crystal; functional; remark; reaction energy (each species adsorbed separately) [eV]
splitting of SiHCH₃* into co-products CH₃* and SiH* on the (0001) face of ruthenium; RPBE//rev-vdW-DF2; "not checked against measurements; a bond is so stretched that an adsorbate may be little more than its pieces"; 0.73
the reaction CH3OH* + Br* → CH3O* + HBr* on Mo(111); r2SCAN+rVV10//rev-vdW-DF2; not checked against measurements; 1.53